Calculated properties

DFT (PBE) run on HfTa2C3 (C2/m), +3% uniaxial strain along [010] finished: length of lattice vector a = 5.509 angstrom, lattice parameter b = 9.887 angstrom, unit-cell edge length c = 5.521 angstrom, density ρ = 13.53 g/cm³, mean NN distance = 2.246 angstrom, smallest first-neighbour distance of hafnium = 2.278 angstrom
DFT (PBEsol) run on Ru3LaSi2 (P6/mmm, no. 191), (10-10) biaxial strain, ε∥ = +2%, ε⊥ = 0 finished: mean NN distance = 2.581 angstrom, smallest first-neighbour distance of lanthanum = 3.249 angstrom, distance from lanthanum to the furthest atom in its first coordination sphere = 3.645 angstrom
DFT (PBE) run on Mo2VTaSe8, 2D form finished: mean NN distance = 2.531 angstrom, height difference Δz between the highest and lowest atoms = 3.352 angstrom, length of lattice vector a = 6.723 angstrom, lattice parameter b = 11.70 angstrom, average V-site bond length (6 nearest neighbors) = 2.515 angstrom
PET-OMat-S (machine-learned potential) run on Ag2LiNaSe2 (P4mm, no. 99) finished: average volume per atom = 20.9 Å³ per atom